epsilon-dititanium nitride (No. 136)
functional: DFT-PBEsol
ρ$_{el}$-ph (T = 300 K, lowest-resistivity direction): 11.84 μΩ cm
resistivity anisotropy ρ$_{max}$/ρ$_{min}$: 2.64
electron-phonon resistivity at 77 K in the Ziman approximation: 1.31 μΩ cm
phonon-limited temperature coefficient of resistivity α (300 K): 0.450 % per K
τ$_{Drude}$(300 K): 15.7 fs
PBEsol plasma energy: 3.92 eV